Simulation summary

Task: estimate the r2SCAN+rVV10 result for the AgAlS2 (11-20) surface (No. 156).
Answer: ionization potential 6.0 eV

Task: estimate the DFT (r2SCAN) result for FePTa (No. 62).
Answer: net moment 0.0 μB per atom

Q: What does DFT (r2SCAN) give for Ga9HZr3 (No. 8)?
A: The energy of formation is -0.3 eV per atom.

Task: estimate the rev-vdW-DF2 result for S2SeZr (No. 11).
Answer: volume 21 Å³ per atom

Task: estimate the DFT (r2SCAN) result for LuO8V2Y (No. 119).
Answer: volume 13 Å³ per atom

Q: What does DFT (r2SCAN) give for Be12Hf5La3 (No. 166)?
A: The largest atomic moment is 0.26 μB, the magnetisation is 0.02 T, the size of the spin polarisation at Fermi level is 3 % and the lead of parallel spins over the best other order is 39 meV per magnetic atom.

Task: estimate the r2SCAN+rVV10 result for AgGeI3 (No. 156).
Answer: volume 35 Å³ per atom

Task: estimate the DFT code (PBEsol) result for Si: the Si(001) surface with 3 O and 1 H added, structure f9bfea.
Answer: energy from the start -7.52 eV

Q: What does r2SCAN+rVV10 give for the (011) surface of TlCl3 (Pnnm)?
A: The ionisation energy by the slab's functional is 8.23 eV and the electron affinity by the slab's functional is 6.52 eV.

Task: estimate the DFT (r2SCAN) result for AlBe3C3Sc (No. 11).
Answer: energy of formation -0.4 eV per atom

Q: What does RPBE give for Ac3Au2Si2 (No. 71) (compare: mixture)?
A: The volume in RPBE is 29.02 Å³ per atom and the formation energy in RPBE is -0.713 eV per atom.

Q: What does VASP (PBEsol with hybrid band edges) give for 10^18 cm⁻³ Ga-doped silicon grown at a temperature of 900 °C?
A: The log10 of the holes per cm³ is 17.89.

Q: What does our DFT code (r2SCAN) give for cation-initiated GaInPSb on InAs under −1% strain (remark: positive if it keeps its carrier in the second material)?
A: The valence band offset is -0.322 eV and the conduction band offset is 0.305 eV.

Q: What does r2SCAN+rVV10 give for Pt2Pb3 (P-3m1)?
A: The volume is 24 Å³ per atom.

Task: estimate the DFT (r2SCAN) result for FeNi2Se4 (No. 12).
Answer: net moment 0.3 μB per atom

Task: estimate the DFT (r2SCAN) result for PrPt6B2 (R-3m).
Answer: volume 16 Å³ per atom